DFT results

HgBe$_{3}$S$_{2}$Se$_{2}$ (Pmm2), +1.6% biaxial strain in the (001) plane, other dimensions held / HSE06 / calculated minimum direct band gap: 2.377 eV
ZnS (R3m), +1.5% biaxial strain in the (0001) plane / PBEsol / calculated minimum direct band gap: 1.999 eV; vs measured: unstrained ZnS (sphalerite, F-43m): band gap 3.67 eV
Ag2O3 (Fdd2), +1.5% uniaxial strain along [001] / HSE06 / calculated minimum direct band gap: 2.152 eV / elastic strain energy: 0.342 meV atom⁻¹ / stress along the uniaxial loading direction (positive for tension): 0.587 GPa
W$_{2}$CrSe$_{4}$Te$_{2}$ (P3m1) / optB88-vdW (remark: not the ground state; doubtful) / calculated minimum direct band gap: 0.637 eV